DFT results

WC predicts that K6Ag2IBr3 [C2] (remark: doubtful: it includes the strain energy of another functional's geometry) has an enthalpy of formation of -1.07 eV per atom.
PET-OMat-S (machine-learned potential) gives Au₃Sn₆BiSb₂ [C2/m, No. 12] a shear sound speed (polycrystalline) of 1.615 km s⁻¹ and a Debye temperature from elastic wave velocities of 179.7 K.
HSE03 gives CaMgZn₂Cd [I-4m2, No. 119] a calculated band gap of 0.00 eV.
LDA predicts that IrPdSi [F-43m, No. 216] has a bulk elastic modulus of 244 GPa.